DFT results

diamond-cubic germanium in Fd-3m, substitutional Au atom, expt. lattice, Q = -2, spin state S = 1/2, point symmetry ≈ Cs by DD-PBE0 on HSE06 geometries (remark: sensitive to the k-mesh) → N↑ − N↓ summed over all Au atoms 0.15 electrons, N↑ − N↓ summed over all Ge atoms 0.85 electrons
diamond cubic silicon, substitutional Au atom next to a substitutional Sb atom, Q = +1, S = 1/2, point group ~Cs by HSE06 hybrid DFT (remark: the ground state is unsure) → N↑ − N↓ summed over all Au atoms 0.17 electrons, N↑ − N↓ summed over all Sb atoms 0.01 electrons, N↑ − N↓ summed over all Si atoms 0.81 electrons